Calculated properties

compound & symmetry & system & method & result \\
\hline
V2ReN3 & P-6m2 & (11-20) surface & DFT (r2SCAN) & surface energy σ 1.77 J/m2 \\
(111)-oriented orthorhombic Cs8HN21O surface & Pmm2 & - & DFT (r2SCAN) & surface energy σ 0.18 J/m2 \\
InGa2AlO6 & C2/c & (22-1) surface & DFT (r2SCAN) & surface energy σ 1.20 J/m2 \\
Hf2Zr2Hg2C3 & P-3m1 & (0001) surface & DFT (r2SCAN) & surface energy σ 1.00 J/m2 \\
Al2Si2B2O5N2(PO4)(OH) & P1 & gap: HSE06, wavelength: 589, thickness: 500 & DFT (r2SCAN) & calculated Kane parameter E_p for the transition across the lowest direct bandgap 0.00 eV \\
K2LaSb3O10 & P23 & - & DFT (r2SCAN) & volume per atom 14.0 Å3/atom \\
tetragonal BrClP2Zn4 & I-42m & face: (0 0 1) & DFT (r2SCAN) & contribution of {001} to the surface area of the equilibrium crystal shape (ECS) 28 % \\
CdIn2S4 & Fd-3m & (311) surface, slab: large & the study of adsorption in HSE06+D4 (starting from r²SCAN+rVV10's structures) & H adsorption energy (HSE06+D4) -0.91 eV \\